## NbEuNa5As4 (space group #9)
PBE+U results
cell volume per atom: 27.2 A^3/atom

## Mo2WZr3N6 (space group #156), at a pressure of 20 GPa
PBE results
cell volume per atom: 10.6 A^3/atom